DFT results

bare Cu(111), surface Cu atom (bonded to 9 Cu, and to Zr of the adsorbate; 0.3 Å below the adsorbate-free surface's top heavy atom) beside intact adsorbed ZrBr4, coverage 1.14 per nm² by r²SCAN ΔSCF on r²SCAN+rVV10 geometries (remark: its lab check passed, but had no case like this) → Cu 2p3/2 core-electron binding energy (CEBE) from E_F on a scale anchored to one measured line 933.35 eV, Cu 2p3/2 BE shift from the substrate signal 0.54 eV, initial-state contribution to the Cu 2p3/2 core-level shift relative to the substrate peak 0.85 eV, final-state component of the Cu 2p3/2 CLS (referenced to the substrate line) -0.31 eV